Calculated properties

| crystal | space group | functional | density of states N(E) averaged over approximately E_F ± 0.4 eV [states/eV per atom] |
|---|---|---|---|
| InB5N6 | P3m1 | DFT (PBEsol) | 0.126 |